Calculated properties

LaPtCu in P63/mmc was studied in r2SCAN meta-GGA, where its colour CIELAB (L*) equals 75, its colour CIELAB (a*) equals -1, its colour CIELAB (b*) equals -2 and its colour CIELAB (C*) equals 2.

Sc5NiAl4 in P4/mmm was studied in r2SCAN meta-GGA, where its colour CIELAB (L*) equals 79, its colour CIELAB (a*) equals 0.00, its colour CIELAB (b*) equals 4 and its colour CIELAB (C*) equals 4.